First-principles data

InGaAlP3 in Cmc21 by DFT (r2SCAN) → volumetric mass density 3.817 g/cm³, average distance from each atom to its closest neighbor 2.391 angstrom, cell parameter a 3.950 angstrom, b-axis lattice constant 20.62 angstrom, lattice constant c 6.505 angstrom, average distance from the P site to its 4 nearest neighbors 2.431 angstrom